{"compound": "NaAg3TiSe4", "space_group": "P-43m", "method": "LDA", "bulk elastic modulus [GPa]": 43}
{"compound": "Au4Zn", "space_group": "I4/mmm", "method": "PET-OMat-S (machine-learned potential)", "bulk elastic modulus [GPa]": 125}
{"compound": "ZrW2S6", "space_group": "C2/m", "method": "rVV10", "bulk elastic modulus [GPa]": 45}
{"compound": "In3P2As", "space_group": "Pmn21", "method": "GFN1-xTB (tight binding)", "bulk elastic modulus [GPa]": 62}
{"compound": "RuAuZn2", "space_group": "Fm-3m", "method": "PET-MAD-S 1.6 (machine-learned potential)", "bulk elastic modulus [GPa]": 175}
{"compound": "Mg2ScCu", "space_group": "P4mm", "method": "PET-OMat-S (machine-learned potential)", "bulk elastic modulus [GPa]": 51}
{"compound": "Al3BP3Sb", "space_group": "Amm2", "method": "PET-MAD-S 1.6 (machine-learned potential)", "bulk elastic modulus [GPa]": 83}
{"compound": "Co2In3", "space_group": "P-3m1", "method": "GGA-PBEsol", "bulk elastic modulus [GPa]": 115}
{"compound": "Hf3TeSe8", "space_group": "R-3m", "method": "rVV10", "bulk elastic modulus [GPa]": 33}
{"compound": "TiTaMo2", "space_group": "Pmmm", "method": "GGA-PBEsol", "bulk elastic modulus [GPa]": 215}
{"compound": "Al3AsSb2", "space_group": "I-4m2", "method": "GGA-PBEsol", "bulk elastic modulus [GPa]": 59}
{"compound": "CaSnS2", "space_group": "P4/mmm", "method": "vdW-DF3-opt2", "bulk elastic modulus [GPa]": 60}
{"compound": "NbW", "space_group": "P4/nmm", "method": "r²SCAN", "bulk elastic modulus [GPa]": 239}
{"compound": "B2PBi", "space_group": "R3m", "method": "r²SCAN", "bulk elastic modulus [GPa]": 113}
{"compound": "Fr2KYI6", "space_group": "Fm-3m", "method": "LDA+SOC", "bulk elastic modulus [GPa]": 16}
{"compound": "NbZrGe2As2", "space_group": "P4mm", "method": "r²SCAN", "bulk elastic modulus [GPa]": 132}
{"compound": "β-BaHfP2O8", "method": "GGA-PBEsol", "bulk elastic modulus [GPa]": 71}
{"compound": "Ag2SnSTeSe", "space_group": "Cc", "method": "PET-OMat-S (machine-learned potential)", "bulk elastic modulus [GPa]": 40}
{"compound": "Co4HfNbSi4", "space_group": "Cmmm", "method": "GGA-PBEsol", "bulk elastic modulus [GPa]": 214}
{"compound": "TiV3", "space_group": "P4/nmm", "method": "GGA-PBEsol", "bulk elastic modulus [GPa]": 164}
{"compound": "Zr4Bi3AsSe4", "space_group": "Cm", "method": "PET-OMAD-S (machine-learned potential)", "bulk elastic modulus [GPa]": 73}
{"compound": "PtAsTe", "space_group": "Pmn21", "method": "GGA-PBEsol", "bulk elastic modulus [GPa]": 118}
{"compound": "CaF2 (calcium fluoride)", "space_group": "Fm-3m", "method": "GGA-PBEsol", "bulk elastic modulus [GPa]": 88, "expt.": "bulk modulus = 84.1 GPa (fluorite, 298 K, adiabatic, from single-crystal elastic constants, pulse ultrasonic)"}
{"compound": "Ga2AsSb", "space_group": "P3m1", "method": "GGA-PBEsol", "bulk elastic modulus [GPa]": 58}